Computed values

## Au6Ge2Sb in C2/m
r²SCAN results
unscreened intraband plasma energy: 6.48 eV
smallest principal Drude plasma energy ħω_p: 6.32 eV
ħω of the lowest plasmon: 9.79 eV
plasmonic figure of merit −ε′/ε″ at 633 nm: 1.2
α_s (opaque sample): 20 %
daylight transmittance of a 10 nm film: 17 %

## Sc6SiAs2S3 in C2/m
r²SCAN results
electric field gradient V_zz at Si: 0.39 ×10²¹ V/m²
asymmetry parameter η of the Si EFG tensor: 0.81
electric field gradient V_zz at As: 0.43 ×10²¹ V/m²
asymmetry parameter η of the As EFG tensor: 0.52
As quadrupolar coupling magnitude: 3.22 MHz
highest nuclear quadrupole resonance frequency of arsenic: 1.68 MHz

## SrIn in I4/mmm
r²SCAN results
average Bader volume per Sr atom: 22.3 Å3
average Bader volume per In atom: 43.7 Å3

## BiTeSe4 in P2/m
r2SCAN+rVV10 results
shortest Te–Se distance: 2.80 Å
shortest Bi–Se distance: 2.88 Å

## C6H4N4O2Zn in P2_12_12_1
r2SCAN+rVV10 results
electron band mass: 7.40 m0

## Nb2RuZn3 in P63/mmc
r²SCAN results
intraband plasma frequency: 2.97 eV
rms electron group velocity at E_F: 2.52 ×10⁵ m/s
ρ_0 × λ: 15.6 ×10⁻¹⁶ Ω m²
min. plasma freq.: 2.85 eV
maximum plasma frequency: 3.19 eV
ρλ along the most favorable axis: 13.3 ×10⁻¹⁶ Ω m²

## LiY2MoO6 in P2_1/c
r2SCAN+U results
energy separation to the next valence band of the same spin: 0.00 eV

## SrMn4P2 in Cmmm
r²SCAN results
maximum sphere-projected spin moment: 3.50 μB

## C13H14N4O4 in P-1
r2SCAN+rVV10 results
ΔE_f: -0.22 eV per atom

## Na2CeVCl8 in P2/m
r2SCAN+U+rVV10 results
energy above hull (E_hull): 61 meV/atom
density: 2.83 g/cm^3

## ErMoO4F in P2_1/c
r²SCAN results
Pugh ratio (K/G): 2.24
longitudinal speed of sound: 5.08 km s⁻¹
shear wave velocity: 2.69 km s⁻¹
mean acoustic wave velocity: 3.00 km s⁻¹
T_D: 375 K
minimum lattice thermal conductivity: 1.0 W/(m K)

## Cs3K2CuP2 in R-3m
HSE06 results
calculated E_g (direct): 2.12 eV
calculated band gap including spin-orbit coupling: 2.08 eV

## Li4CeSm3S8 in R-3m
r2SCAN shifted to the HSE06 gap results
n_o(589 nm): 2.27
refractive index for 589 nm light polarised parallel to the c-axis: 2.17

## K2Li4BiSb in Pmm2
HSE06 results
calculated E_g (direct): 1.15 eV
calculated band gap including spin-orbit coupling: 0.94 eV
calculated min. direct gap (incl. SOC): 0.94 eV

## FePt5 in Cmmm
r²SCAN results
size of the spin moment per iron atom with spin-orbit interaction included: 3.54 μB
size of the spin moment per platinum atom with spin-orbit interaction included: 0.33 μB
total spin moment (SOC included): 5.07 μB per formula unit

## CuGeSiP3 in Cm
r²SCAN results
elastic stiffness C44: 68.3 GPa
elastic stiffness C55: 67.0 GPa
elastic stiffness C66: 46.8 GPa
elastic stiffness C15: -2.3 GPa
elastic stiffness C25: -14.9 GPa
elastic stiffness C35: 21.2 GPa

## Ag6InGa2 in P-1
r²SCAN results
Ga quadrupolar coupling magnitude: 19.1 MHz
highest nuclear quadrupole resonance frequency of gallium: 10.6 MHz

## Sn2GeBr6 in P-3m1
r2SCAN+rVV10 shifted to the HSE06 gap results
calculated excess of the optical onset over the energy gap: 0.57 eV
lowest photon energy with direct absorption coefficient α_dir ≥ 10 μm⁻¹: 3.70 eV
α at 589 nm (direct transitions only): 0.00 per μm
limiting efficiency of a 0.5-micrometre-thick solar cell based on the direct absorption spectrum: 5.7 %

## WCoRh2 in Amm2
r²SCAN results
intraband plasma frequency: 3.01 eV
rms electron group velocity at E_F: 3.22 ×10⁵ m/s
ρ_0 × λ: 19.3 ×10⁻¹⁶ Ω m²
min. plasma freq.: 2.55 eV
maximum plasma frequency: 3.50 eV
ρλ along the most favorable axis: 12.9 ×10⁻¹⁶ Ω m²

## TlPTeO5 in P-1
r²SCAN results
per-atom electron population of the occupied Tl(6s) states: 1.9
centroid of the occupied Tl 6s PDOS (E_VBM = 0): -2.21 eV
per-atom electron population of the occupied Tl(6p) states: 0.5
centroid of the occupied Tl 6p PDOS (E_VBM = 0): -2.98 eV
per-atom electron population of the occupied P(3p) states: 1.1
centroid of the occupied P 3p PDOS (E_VBM = 0): -5.37 eV

## YSc2RhGa3Ge2 in Amm2
r²SCAN results
elastic stiffness C44: 56.1 GPa
elastic stiffness C55: 90.0 GPa
elastic stiffness C66: 87.7 GPa

## CsKMn2Cl6 in C2/c
r2SCAN+U+rVV10 results
ΔE_f: -1.85 eV per atom

## Cs2ZnV3F12 in R-3m
r2SCAN+U results
per-atom electron population of the occupied F(2p) states: 5.7
centroid of the occupied F 2p PDOS (E_F = 0): -6.38 eV

## LiNpICl4 in C2/m
r2SCAN+rVV10 results
electron density-of-states effective mass: 15 m0
effective density of states for electrons at room temperature: 1.4e+21 per cm³
spacing of the two lowest conduction bands in the spin channel of the CBM: 0.09 eV
m_h*: 5.7 m0
valence-band density-of-states effective mass: 5.5 m0
effective density of states for holes at room temperature: 3.2e+20 per cm³